DFT results

Calculations on Ac2MgO4 in I4/mmm with r²SCAN yield a high-frequency relative permittivity of 4.26, a lowest zone-centre optical mode frequency of 19 1/cm, a highest Γ-point phonon frequency including LO–TO splitting of 684 1/cm and a mean infrared-active phonon frequency of 136 1/cm. With HSE, we obtain for Pb4Zr3GeO12 in R3m, #160 a high-frequency relative permittivity of 5.26, a lowest zone-centre optical mode frequency of -27 1/cm and a highest Γ-point phonon frequency including LO–TO splitting of 823 1/cm. With HSE06, on the structure from r2SCAN+U, we obtain for Cr2Ti2O7 in P-1 a high-frequency relative permittivity of 5.36. Calculations on Be2PN3 in Cmc21, #36 with r²SCAN yield a high-frequency relative permittivity of 4.34, a lowest zone-centre optical mode frequency of 332 1/cm, a highest Γ-point phonon frequency including LO–TO splitting of 1200 1/cm and a mean infrared-active phonon frequency of 729 1/cm. With r²SCAN, we obtain for MgNb2O4 in Pnnm a high-frequency relative permittivity of 8.29, a lowest zone-centre optical mode frequency of 81 1/cm and a highest Γ-point phonon frequency including LO–TO splitting of 738 1/cm. With r²SCAN, we obtain for KGaTe2 in I4/mcm, #140 a high-frequency relative permittivity of 6.88. Calculations on garnet-type La3Sc2Ga3O12 with r2SCANh yield a high-frequency relative permittivity of 3.84, a lowest zone-centre optical mode frequency of 84 1/cm and a highest Γ-point phonon frequency including LO–TO splitting of 714 1/cm. Calculations on Bi2BeO4 in Fddd, #70 with B3LYP yield a high-frequency relative permittivity of 5.50, a lowest zone-centre optical mode frequency of -97 1/cm and a highest Γ-point phonon frequency including LO–TO splitting of 825 1/cm. With HSE, we obtain for Sb3BO6 in P21, #4 a high-frequency relative permittivity of 2.90, a lowest zone-centre optical mode frequency of 4 1/cm and a highest Γ-point phonon frequency including LO–TO splitting of 1499 1/cm. Calculations on LiLuO2 in I41/amd, #141 with HSE yield a high-frequency relative permittivity of 3.44, a lowest zone-centre optical mode frequency of 105 1/cm and a highest Γ-point phonon frequency including LO–TO splitting of 697 1/cm. Calculations on Ra2LuTaO6 in Fm-3m, #225 with PBE0 yield a high-frequency relative permittivity of 4.15, a lowest zone-centre optical mode frequency of 88 1/cm and a highest Γ-point phonon frequency including LO–TO splitting of 805 1/cm. Calculations on HgGa2P3H3Te in Cmc21 with HSEsol yield a high-frequency relative permittivity of 7.20, a lowest zone-centre optical mode frequency of 36 1/cm and a highest Γ-point phonon frequency including LO–TO splitting of 2415 1/cm. With r²SCAN, we obtain for K2Hf4Mo3Si3O24 in C2, #5 a high-frequency relative permittivity of 3.10, a wavenumber of the softest optical phonon of -16 1/cm, a highest Γ-point phonon frequency including LO–TO splitting of 1070 1/cm, a maximum principal refractive index n_max of 1.77 and a maximum principal value of the hafnium Born effective charge tensor of 6.19 e. With HSE, we obtain for tialite (Al2TiO5) a high-frequency relative permittivity of 3.63, a lowest zone-centre optical mode frequency of 162 1/cm, a highest Γ-point phonon frequency including LO–TO splitting of 975 1/cm, a static birefringence of 1.98 and a frequency of the softest polar mode of 162 1/cm. Calculations on NaCaBiTi3O3F12 in Cc, #9 with r2SCANh yield a high-frequency relative permittivity of 2.74, a lowest zone-centre optical mode frequency of 35 1/cm and a highest Γ-point phonon frequency including LO–TO splitting of 958 1/cm. Calculations on Ga2TiO5 in Pnma, #62 with r²SCAN yield a high-frequency relative permittivity of 4.32, a lowest zone-centre optical mode frequency of 49 1/cm and a highest Γ-point phonon frequency including LO–TO splitting of 803 1/cm. Calculations on HfB2O5 in Pbcn, #60 with r²SCAN yield a high-frequency relative permittivity of 3.05, a lowest zone-centre optical mode frequency of 57 1/cm and a highest Γ-point phonon frequency including LO–TO splitting of 1518 1/cm. With HSE06, on the structure from r2SCAN+U, we obtain for α-Cr2O3 a high-frequency relative permittivity of 5.26. In experiments on Cr2O3 (R-3c), the electronic permittivity is 6.5 (from n squared). With GGA-PBEsol, we obtain for Pb2InPaS6 in P21/c, #14 a high-frequency relative permittivity of 10.39, a lowest zone-centre optical mode frequency of 29 1/cm, a highest Γ-point phonon frequency including LO–TO splitting of 363 1/cm, an average transverse effective charge of indium of 4.51 e and a maximum principal refractive index n_max of 3.27. With r²SCAN, we obtain for orthorhombic Ba2SiO4 in Pnma, #62 a high-frequency relative permittivity of 3.35, a lowest zone-centre optical mode frequency of 48 1/cm, a highest Γ-point phonon frequency including LO–TO splitting of 979 1/cm and a mean infrared-active phonon frequency of 114 1/cm. Calculations on CaCu2SnGeTe4 in Cm, #8 with r²SCAN yield a high-frequency relative permittivity of 18.24. Calculations on Bi2ZrTiO7 in P41, #76 with r2SCANh yield a high-frequency relative permittivity of 5.16, a lowest zone-centre optical mode frequency of 39 1/cm and a highest Γ-point phonon frequency including LO–TO splitting of 839 1/cm. Calculations on CsPr2LuI2O12 in P-3 with r2SCAN0 yield a high-frequency relative permittivity of 3.02, a lowest zone-centre optical mode frequency of 42 1/cm and a highest Γ-point phonon frequency including LO–TO splitting of 829 1/cm. Calculations on B2S3 in Cc with r²SCAN yield a high-frequency relative permittivity of 6.67, a lowest zone-centre optical mode frequency of 171 1/cm, a highest Γ-point phonon frequency including LO–TO splitting of 802 1/cm and a mean infrared-active phonon frequency of 513 1/cm. Calculations on Zn4Si10O23F2 in P1, #1 with r²SCAN yield a high-frequency relative permittivity of 2.35, a lowest zone-centre optical mode frequency of 48 1/cm and a highest Γ-point phonon frequency including LO–TO splitting of 1245 1/cm. Calculations on BaCdTe2 in P3m1, #156 with r²SCAN yield a high-frequency relative permittivity of 6.81. Calculations on Sc(C2H3O3N2)(OH)F in P21 with HSE yield a high-frequency relative permittivity of 2.52, a lowest zone-centre optical mode frequency of 25 1/cm and a highest Γ-point phonon frequency including LO–TO splitting of 3754 1/cm. With HSE, we obtain for LiAgTiO3 in C2/m, #12 a high-frequency relative permittivity of 5.25, a lowest zone-centre optical mode frequency of 30 1/cm and a highest Γ-point phonon frequency including LO–TO splitting of 760 1/cm. Calculations on pyrochlore WO3 with r2SCAN+U yield a high-frequency relative permittivity of 5.08, a wavenumber of the softest optical phonon of -161 1/cm, a highest Γ-point phonon frequency including LO–TO splitting of 989 1/cm, a maximum principal refractive index n_max of 2.25 and a maximum principal value of the tungsten Born effective charge tensor of 15.26 e. Measurements on WO3 (P21/c) find an electronic permittivity of 5 (300 K). Calculations on Pr2HfAs2F4 in P-3m1, #164 with r²SCAN yield a high-frequency relative permittivity of 9.89, a wavenumber of the softest optical phonon of 55 1/cm, a highest Γ-point phonon frequency including LO–TO splitting of 431 1/cm, a maximum principal refractive index n_max of 3.49 and a maximum principal value of the hafnium Born effective charge tensor of 7.36 e. Calculations on MgAl2TiN4 in Pmn21, #31 with r²SCAN yield a high-frequency relative permittivity of 5.11, a lowest zone-centre optical mode frequency of 191 1/cm, a highest Γ-point phonon frequency including LO–TO splitting of 888 1/cm and a mean infrared-active phonon frequency of 554 1/cm. Calculations on Gd3W2P3N12 in Ia-3d with PBEsol+U, on the structure from r2SCAN yield a high-frequency relative permittivity of 10.64.